| Crystal | Symmetry | Functional | Mean Bader charge (Co) [e] | Mean Bader charge (Ga) [e] | Mean Bader charge (Al) [e] |
|---|---|---|---|---|---|
| Co$_{2}$GaAl | P4/mmm | DFT (r2SCAN) | -1.10 | 0.20 | 2.00 |